DFT results

Crystal, System, Method, Remark, Initial-state O 1s binding-energy shift (relative to its element's mean in the defect-free film) [eV], Initial-state O 1s binding-energy shift (relative to the same atom without the defect) [eV]
a-InZnO (In:Zn = 1:5), "O atom (bonded to 4 Zn; 2.89 Å from the defect) at interstitial H (charge +1; as a hydroxyl; nearest metals Zn at 2.4 Å, Zn at 2.5 Å, Zn at 2.5 Å, Zn at 2.6 Å and Zn at 2.7 Å)", DFT-r2SCAN, "not checked against measurements; a learned potential made the glass; includes a lasting rearrangement of the glass; without the cell's charged background, about 0.2 eV higher per unit of positive charge; with the core hole its sign may differ", -0.10, 0.22